With MACE-MPA-0 (machine-learned potential), we obtain for rhombohedral CdZn₄O₅ (R3m) a formation energy of -1.5 eV per atom.
Calculations on monoclinic MgZn₃O₄ (Pc) with PBE yield a formation energy of -1.7 eV per atom.
With PBEsol, we obtain for ScHfNi4 (F-43m) a formation energy of -0.5 eV per atom.
With PBE, we obtain for cubic PbTiO3 (Pm-3m) (started as Pmmm) a formation energy of -2.3 eV per atom. In the lab, PbTiO3 (macedonite, P4mm) shows a formation enthalpy of -1198.7 kJ/mol (298.15 K).